Computed values

We ran PBE0-D3(BJ) on r2SCAN+rVV10 geometries on the reaction B-N + HBr → B-Br + H-N of one molecule with one B-N bond in amorphous BN with sp² bonding (a single typical 1.48 Å bond between the attacked B (bound to 3 N) and the leaving N (bound to 3 B, angles to the bond 105° and 108°)) (remark: barely checked against measurements; the glass is a bond-switching model; probably about 0.2 eV too low, to judge by coupled cluster on molecules; the highest of 3 saddles) and found that its energy of the transition state with respect to the separated reactants (free molecule and glass) is 2.34 eV and its ΔE‡ relative to the molecule's lowest minimum beside the bond is 2.39 eV. When the reaction Si-O + HBr → Si-Br + H-O of one molecule with one Si-O bond in amorphous SiO2 network averaging 1/6 OH group per Si atom (model stoichiometry Si36O75H6) (average of 3 typical bonds) is calculated with r2SCAN on r2SCAN+rVV10 geometries (remark: barely checked against measurements; the glass is a bond-switching model; probably about 0.2 eV too low, to judge by coupled cluster on molecules; at some sites the attacked bond doesn't fully break; at some sites a higher saddle may lie on the way), the energy of the transition state with respect to the separated reactants (free molecule and glass) is 2.15 eV and the ΔE‡ relative to the molecule's lowest minimum beside the bond is 1.76 eV. We ran PBE0-D3(BJ) on r2SCAN+rVV10 geometries on the reaction Si-O + H2 → Si-H + H-O of one molecule with one Si-O bond in amorphous MgSiO3 (at one 1.65 Å bond picked for a low transition state, with the attacked Si bonded to 4 O, and the leaving O to 1 Si and 2 Mg at angles of 93° and 113° to the bond) (remark: barely checked against measurements; a learned potential made the glass; other bonds change too; probably about 0.2 eV too low, to judge by coupled cluster on molecules; the search is unsure in glasses with a metal; the highest of 2 saddles) and found that its energy of the transition state with respect to the separated reactants (free molecule and glass) is 1.51 eV and its ΔE‡ relative to the molecule's lowest minimum beside the bond is 1.44 eV. When the etch step (*N)2SiF2 + HF(g) → (*N)SiF3 + *NH (HF breaking the Si-N back bond, with a neighbouring group of the surface as the proton's relay; once the site has reacted with 1 HF) on amorphous Si3N4 functionalized with NH2 (4.3/nm²) and NH (4.3/nm²) (1.16 nm² slab cell, reaction at the Si with starting bonds of 1.59 and 1.61 Å to F and 1.73 and 1.75 Å to N, of which the 1.73 Å one is cleaved) is calculated with RPBE//r2SCAN+rVV10 (remark: r2SCAN+rVV10 missed its lab check on barriers; its edge-sharing tetrahedra may be unusually reactive; one patch of a glass that a learned potential made; one site of one small amorphous model; the surface is metastable, as it has a lower form), the relative TS energy (separated reactants = 0) is 1.84 eV and the reverse barrier is 1.42 eV. We ran rev-vdW-DF2 on r2SCAN+rVV10 geometries on the reaction Nb-O + NH3 → Nb-NH2 + H-O of one molecule with one Nb-O bond in glassy Nb2O5 (attack on the Nb of an NbO5 unit at one 3.39 Å bond chosen for a low saddle point, leaving O shared by 2 Nb at 113° and 134° to that bond) (remark: barely checked against measurements; a learned potential made the glass; other bonds change too; probably about 0.2 eV too low, to judge by coupled cluster on molecules; the search is unsure in glasses with a metal; the attacked bond doesn't fully break; counted from a lower form of the glass) and found that its energy of the transition state with respect to the separated reactants (free molecule and glass) is -0.01 eV. When the reaction Si-O + HBr → Si-Br + H-O of one molecule with one Si-O bond in organosilicate glass (SiCOH) with one methyl group to three Si (modelled as Si30C10O55H30) (at one 1.63 Å bond picked for a low product, with the attacked Si bonded to 3 O and 1 C, and the leaving O to 2 Si at an angle of 151° to the bond) is calculated with r2SCAN on r2SCAN+rVV10 geometries (remark: barely checked against measurements; the glass is a bond-switching model; probably about 0.2 eV too low, to judge by coupled cluster on molecules), the energy of the transition state with respect to the separated reactants (free molecule and glass) is 1.29 eV and the ΔE‡ relative to the molecule's lowest minimum beside the bond is 0.93 eV. When the reaction Se-Se + H2 → Se-H + H-Se of one molecule with one Se-Se bond in amorphous As2Se3 (at one 2.37 Å bond picked for a low transition state, with the attacked Se bonded to 1 Se and 1 As, and the leaving Se to 1 Se and 1 As at an angle of 86° to the bond) is calculated with r2SCAN+rVV10 (remark: barely checked against measurements; a learned potential made the glass; other bonds change too; probably about 0.2 eV too low, to judge by coupled cluster on molecules), the energy of the transition state with respect to the separated reactants (free molecule and glass) is 1.32 eV and the ΔE‡ relative to the molecule's lowest minimum beside the bond is 1.27 eV. When the reaction Si-O + CH3OH → Si-OCH3 + H-O of one molecule with one Si-O bond in organosilicate glass (SiCOH) with 25% of its bridges as Si-CH2-Si (Si32C16O48H32 model) (one scissile bond of 1.63 Å selected for a low-lying transition state, with 4 O around the target Si and 2 Si around the leaving O, whose other bond is at 134° to it) is calculated with PBE0-D3(BJ) on r2SCAN+rVV10 geometries (remark: barely checked against measurements; the glass is a bond-switching model; probably about 0.2 eV too low, to judge by coupled cluster on molecules), the energy of the transition state with respect to the separated reactants (free molecule and glass) is 0.85 eV and the ΔE‡ relative to the molecule's lowest minimum beside the bond is 1.34 eV. When the reaction CoCp(CO)2 → Co(C5H5)(CO)* + CO* (dissociative adsorption) on clean (0001) surface of Ti (1.19 nm² surface cell) is calculated with RPBE//r2SCAN+rVV10 (remark: r2SCAN+rVV10 missed its lab check on barriers; its electronic state is in doubt; r2SCAN+rVV10's magnetism here may be an artefact), the saddle-point energy relative to the separated reactants is -4.31 eV and the reverse barrier is 0.03 eV. We ran RPBE//r2SCAN+rVV10 on the etch step (*O)3Si(OH) + HF(g) + NH3(g) → (*O)2SiF(OH) + *OH + NH3(g) (HF breaking the Si-O back bond, with NH3 as the proton's relay) on α-quartz SiO2(10-10) with a vicinal silanol density of 7.6 nm⁻² (1.31 nm² surface cell) (remark: r2SCAN+rVV10 missed its lab check on barriers; a higher saddle may lie on the way) and found that its relative TS energy (separated reactants = 0) is 1.32 eV and its ΔE‡_rev (adsorbed products → TS) is 0.32 eV. When the etch step (*NH)2(*O)Si(OH) + HCl(g) → (*NH)2(*O)SiCl + H2O(g) (HCl replacing OH) on amorphous Si2N2O with NH2, OH and NH surface densities of 1.7, 3.4 and 3.4 nm⁻², respectively (1.18 nm² slab cell, reaction at the Si with starting bonds of 1.62 and 1.66 Å to O and 1.70 and 1.73 Å to N, of which the 1.62 Å one is cleaved) is calculated with HSE06-D3(BJ)//r2SCAN+rVV10 (remark: r2SCAN+rVV10 missed its lab check on barriers; its edge-sharing tetrahedra may be unusually reactive; one patch of a glass that a learned potential made; one site of one small amorphous model; the surface is metastable, as it has a lower form), the relative TS energy (separated reactants = 0) is 0.86 eV and the ΔE‡_rev (adsorbed products → TS) is 1.12 eV. We ran RPBE//r2SCAN+rVV10 on the reaction O-H* + MgCp2 → O-Mg(C5H5)* + CpH (first ligand exchange) on anatase TiO2(001) ALD starting surface with 4.7 terminal hydroxyls (OH) per nm² (1.28 nm² surface cell) (remark: r2SCAN+rVV10 missed its lab check on barriers; charge probably enters the slab's conduction band, so it's sensitive to the k-mesh and method) and found that its saddle-point energy relative to the separated reactants is 0.77 eV and its ΔE‡_rev (adsorbed products) is 0.72 eV. When the reaction Si-Si + H2 → Si-H + H-Si of one molecule with one Si-Si bond in amorphous Si52N56H16 (a model of Si-rich SiN:H at 13 at.% H concentration) (for cleavage of one typical 2.43 Å bond between the Si under attack (bound to 1 H, 2 N, 1 Si) and the departing Si (bound to 3 N, 1 Si, at 91°, 98° and 145° to that bond)) is calculated with PBE0-D3(BJ) on r2SCAN+rVV10 geometries (remark: barely checked against measurements; the glass is a bond-switching model; other bonds change too; probably about 0.2 eV too low, to judge by coupled cluster on molecules), the energy of the transition state with respect to the separated reactants (free molecule and glass) is 2.22 eV and the ΔE‡ relative to the molecule's lowest minimum beside the bond is 2.36 eV. We ran RPBE//r2SCAN+rVV10 on the reaction C2H2(g) → C2H2* (addition to dangling bonds; one C atom bonds to each site) at two top atoms that face each other across a trough (bare Si and bare Si) on otherwise hydrogen-covered silicon (110) surface (1.25 nm² surface cell) (remark: r2SCAN+rVV10 missed its lab check on barriers) and found that its saddle-point energy relative to the separated reactants is 0.21 eV and its reverse barrier is 2.49 eV. When the reaction Si-Si + HCl → Si-Cl + H-Si of one molecule with one Si-Si bond in a-Si:H with C_H = 10 at.% (simulation cell: H12Si108) (attack on Si with 4 Si neighbours at one 2.33 Å bond chosen for a low-lying transition state, the departing Si having 4 Si neighbours at 89°, 111° and 134° to the bond) is calculated with PBE0-D3(BJ) on r2SCAN+rVV10 geometries (remark: barely checked against measurements; a learned potential made the glass; other bonds change too; some cells of the glass have a lower form; probably about 0.2 eV too low, to judge by coupled cluster on molecules), the energy of the transition state with respect to the separated reactants (free molecule and glass) is 0.28 eV. We ran PBE0-D3(BJ) on r2SCAN+rVV10 geometries on the reaction Si-N + HBr → Si-Br + H-N of one molecule with one Si-N bond in glassy Hf2Si2O5N2 (single site selected for low ETS, d(Si–N) = 1.78 Å, attacked Si bonded to 2 O + 2 N, leaving N to 1 Si + 3 Hf at θ = 98°, 112°, 136° from this bond) (remark: barely checked against measurements; a learned potential made the glass; other bonds change too; probably about 0.2 eV too low, to judge by coupled cluster on molecules; the search is unsure in glasses with a metal; the highest of 2 saddles; a higher saddle may lie on the way) and found that its energy of the transition state with respect to the separated reactants (free molecule and glass) is 1.87 eV. We ran r2SCAN+rVV10 on the reaction Si-O + HCl → Si-Cl + H-O of one molecule with one Si-O bond in BSG (Si30B8O72, B:Si = 4:15) (a single typical 1.62 Å bond between the attacked Si (bound to 4 O) and the leaving O (bound to 2 Si, bond angle 151°)) (remark: barely checked against measurements; the glass is a bond-switching model; probably about 0.2 eV too low, to judge by coupled cluster on molecules) and found that its energy of the transition state with respect to the separated reactants (free molecule and glass) is 1.53 eV and its ΔE‡ relative to the molecule's lowest minimum beside the bond is 1.98 eV. When the reaction In-O + H2 → In-H + H-O of one molecule with one In-O bond in glassy InGaZnO4 (attack at In in 6-fold O coordination, breaking a typical 2.26 Å bond to O, which has 2 Zn and 2 In nearest neighbors and bond angles of 90°, 99° and 132° with that bond) is calculated with PBE0-D3(BJ) on r2SCAN+rVV10 geometries (remark: barely checked against measurements; a learned potential made the glass; probably about 0.2 eV too low, to judge by coupled cluster on molecules; the search is unsure in glasses with a metal; reducing the cations instead may be far more favourable), the energy of the transition state with respect to the separated reactants (free molecule and glass) is 1.55 eV and the ΔE‡ relative to the molecule's lowest minimum beside the bond is 0.70 eV. When the reaction O-AlMe(OiPr)* + O3 → O-AlMe(OCMe2-OOOH)* (oxidant's insertion; following O-H* + AlMe2(OiPr) → O-AlMe(OiPr)* + CH4; the grafted Al is bonded to one O and one OH of the surface) on hydroxylated α-Al2O3 substrate, (0001) face, bridging OH site density 15.3 nm⁻² (1.37 nm² surface cell) is calculated with RPBE//r2SCAN+rVV10 (remark: not checked against measurements; a barrierless path may exist; a higher saddle may lie on the way; a lower path may exist; a spin crossing wasn't calculated; one determinant describes ozone poorly), the saddle-point energy relative to the separated reactants is 0.12 eV and the reverse barrier is 1.47 eV. We ran RPBE//r2SCAN+rVV10 on the etch step (*Ge)GeF3 + Br(g) → *Ge• + GeBrF3(g) (Br• breaking the last Ge-Ge back bond; once the site has reacted with 2 F2) on Ge(110), with one F on each top Ge atom (1.36 nm² cell) (remark: r2SCAN+rVV10 missed its lab check on barriers; semilocal DFT tends to lower or remove radicals' barriers; without the halogen atom's spin-orbit coupling) and found that its transition-state energy vs. reactants at infinite separation is 0.44 eV. When the reaction P=O + HCl → P(Cl)-OH of one molecule with one P=O bond in Si28B6P4O75 model of BPSG with three B and two P for every 14 Si (for one 1.45 Å P=O bond chosen for a low-energy transition state, attacked P bonded to 4 O, double-bonded O to 1 P) is calculated with rev-vdW-DF2 on r2SCAN+rVV10 geometries (remark: barely checked against measurements; the glass is a bond-switching model; probably about 0.2 eV too low, to judge by coupled cluster on molecules; the highest of 2 saddles), the energy of the transition state with respect to the separated reactants (free molecule and glass) is 0.58 eV and the ΔE‡ relative to the molecule's lowest minimum beside the bond is 1.02 eV. We ran r2SCAN on r2SCAN+rVV10 geometries on the reaction Si-N + H2S → Si-SH + H-N of one molecule with one Si-N bond in amorphous SiOCN with 11% H (modelled as Si40O40N18C10H14) (lowest found in a search over such bonds) (remark: barely checked against measurements; the glass is a bond-switching model; probably about 0.2 eV too low, to judge by coupled cluster on molecules; the attacked bond doesn't fully break) and found that its energy of the transition state with respect to the separated reactants (free molecule and glass) is 0.47 eV. We ran r2SCAN on r2SCAN+rVV10 geometries on the reaction Si-O + NH3 → Si-NH2 + H-O of one molecule with one Si-O bond in glassy ZrSiO4 (single site picked for low TS energy, d(Si–O) = 1.64 Å, attacked Si coordination 4 O, leaving O coordination 1 Si + 2 Zr, angles to the bond at that O = 100°, 137°) (remark: barely checked against measurements; a learned potential made the glass; other bonds change too; probably about 0.2 eV too low, to judge by coupled cluster on molecules; the search is unsure in glasses with a metal) and found that its energy of the transition state with respect to the separated reactants (free molecule and glass) is 0.46 eV. We ran r2SCAN+rVV10 on the reaction Ge-Ge + H2 → Ge-H + H-Ge of one molecule with one Ge-Ge bond in glassy GeSe (at one 2.52 Å bond picked as typical, with the attacked Ge bonded to 4 Ge, and the leaving Ge to 2 Se and 2 Ge at angles of 85°, 114° and 120° to the bond) (remark: barely checked against measurements; a learned potential made the glass; other bonds change too; probably about 0.2 eV too low, to judge by coupled cluster on molecules; the highest of 3 saddles) and found that its energy of the transition state with respect to the separated reactants (free molecule and glass) is 1.37 eV and its ΔE‡ relative to the molecule's lowest minimum beside the bond is 1.21 eV. We ran PBE0-D3(BJ) on r2SCAN+rVV10 geometries on the reaction W-O + NH3 → W-NH2 + H-O of one molecule with one W-O bond in amorphous WO3 (mean over 3 typical bonds) (remark: barely checked against measurements; a learned potential made the glass; its cells are open ones, with large voids; probably about 0.2 eV too low, to judge by coupled cluster on molecules; the search is unsure in glasses with a metal; at some sites the attacked bond doesn't fully break) and found that its energy of the transition state with respect to the separated reactants (free molecule and glass) is 0.83 eV. When the reaction O-H* + SiMe3(NHSiMe3) → O-SiMe3* + SiMe3(NH2) (first ligand exchange) on hydroxylated monoclinic HfO2(-111), with 2.3 terminal OH and 2.3 bridging OH per nm² (1.31 nm² cell) is calculated with r2SCAN+rVV10 (remark: this method missed its lab check on barriers; a higher saddle may lie on the way; other bonds change too; the barrier may be largely the molecule's release from another site), the saddle-point energy relative to the separated reactants is -0.43 eV, the ΔE‡_rev (adsorbed products) is 1.78 eV and the overall barrier height, largest energy difference between any state and a later, higher one, counting desorption is 1.29 eV. When the ligand transfer F* + HBr → Br* + HF, which hands Br to a top In atom (originally bonded to 3 O and 3 F) on fluorinated bixbyite In2O3(111) with 3.4 F/nm² (1.78 nm² surface cell) is calculated with rev-vdW-DF2//r2SCAN+rVV10 (remark: r2SCAN+rVV10 missed its lab check on barriers; a barrierless path may exist), the transition-state energy vs. reactants at infinite separation is 0.23 eV and the barrier for the reverse step, starting from the adsorbed products is 1.25 eV. We ran RPBE//r2SCAN+rVV10 on the etch step (*Ge)SiCl3 + Cl(g) → *Ge• + SiCl4(g) (Cl• breaking the last Si-Ge back bond, from the Si side; once the site has reacted with 2 Cl2) on Si0.5Ge0.5(100)-(2×1), with one Cl on each dimer atom (at a site where one Si atom starts bonded to Cl at 2.07, Cl at 2.07, Cl at 2.09, Cl at 2.68, Ge at 2.55 Å, 1.22 nm² cell) (remark: r2SCAN+rVV10 missed its lab check on barriers; includes the strain of a crowded layer; one random arrangement of the alloy; semilocal DFT tends to lower or remove radicals' barriers; without the halogen atom's spin-orbit coupling) and found that its transition-state energy vs. reactants at infinite separation is 0.26 eV. When the reaction Si-Si + CH3OH → Si-OCH3 + H-Si of one molecule with one Si-Si bond in hydrogenated amorphous silicon carbide (SiC:H) with 42% H (modelled as Si40C44H60) (at one 2.47 Å bond picked as typical, with the attacked Si bonded to 3 C and 1 Si, and the leaving Si to 3 C and 1 Si at angles of 101°, 110° and 119° to the bond) is calculated with PBE0-D3(BJ) on r2SCAN+rVV10 geometries (remark: barely checked against measurements; the glass is a bond-switching model; probably about 0.2 eV too low, to judge by coupled cluster on molecules), the energy of the transition state with respect to the separated reactants (free molecule and glass) is 2.74 eV and the ΔE‡ relative to the molecule's lowest minimum beside the bond is 0.92 eV. When the reaction La-O + CH3OH → La-OCH3 + H-O of one molecule with one La-O bond in glassy LaAlO3 (average of 3 typical bonds) is calculated with rev-vdW-DF2 on r2SCAN+rVV10 geometries (remark: barely checked against measurements; a learned potential made the glass; probably about 0.2 eV too low, to judge by coupled cluster on molecules; the search is unsure in glasses with a metal; many such bonds gave no path; at some sites the attacked bond doesn't fully break; a higher saddle may lie on the way; at some sites it includes a lasting rearrangement of the glass), the energy of the transition state with respect to the separated reactants (free molecule and glass) is 2.37 eV. When the reaction Ta-O + H2S → Ta-SH + H-O of one molecule with one Ta-O bond in glassy Ta2O5 (lowest value found among bonds of this type) is calculated with r2SCAN+rVV10 (remark: barely checked against measurements; a learned potential made the glass; probably about 0.2 eV too low, to judge by coupled cluster on molecules; the search is unsure in glasses with a metal; not counting bonds whose product is barely a minimum; the attacked bond doesn't fully break; a higher saddle may lie on the way), the energy of the transition state with respect to the separated reactants (free molecule and glass) is 0.74 eV. We ran r2SCAN on r2SCAN+rVV10 geometries on the reaction Si-O + HBr → Si-Br + H-O of one molecule with one Si-O bond in non-crystalline silicon oxycarbide containing 9 atom % C but no H (simulation cell Si42C10O64) (attack at the Si of one SiO3C1 unit, 1.66 Å bond taken as typical, leaving O shared by 2 Si with a bridging angle of 129°) (remark: barely checked against measurements; the glass is a bond-switching model; probably about 0.2 eV too low, to judge by coupled cluster on molecules; the attacked bond doesn't fully break) and found that its energy of the transition state with respect to the separated reactants (free molecule and glass) is 2.08 eV and its ΔE‡ relative to the molecule's lowest minimum beside the bond is 2.14 eV.